Computed values

HSE06 hybrid DFT gives P2TiY in No. 166 a formation enthalpy of -1.48 eV/atom.